First-principles data

Task: estimate the ωB97M-V//PBE0-D3(BJ) result for the gas-phase reaction Al(acac)I2 → Al(CH3)I2 + CH3C(O)CHCO (acac: acetylacetonate) (remark: not checked against measurements).
Answer: reaction enthalpy at 298 K 353.4 kJ/mol

Task: estimate the CCSD(T)//PBE0-D3(BJ) result for the gas-phase reaction SnMe(NMe2)3 + HF → SnF(NMe2)3 + CH4 (remark: not checked against measurements).
Answer: reaction enthalpy at 298 K -78.5 kJ/mol

Q: What does PW6B95-D3(BJ)//ωB97X-D3(BJ) give for the gas-phase reaction between Al(CH3)3 and SiF2 yielding the insertion product Al(SiF2CH3)(CH3)2?
A: The enthalpy of reaction at 298 K is -132.2 kJ/mol.

Q: What does PBE0-D3(BJ) give for the gas-phase reaction cyclo[C(CH3)CH2CH2CH2CH] → MeCpH + H2 (MeCpH: 1-methylcyclopentadiene) (remark: not checked against measurements)?
A: The reaction enthalpy at 298 K is 115.3 kJ/mol and the entropy change on reaction at a temperature of 298 K and a pressure of 1 bar is 116 J/(mol K).